First-principles data

AlMoV4 (P4/mmm), at a pressure of 2 GPa; HSE06 (remark: without LO-TO splitting); highest zone-center phonon 354 cm-1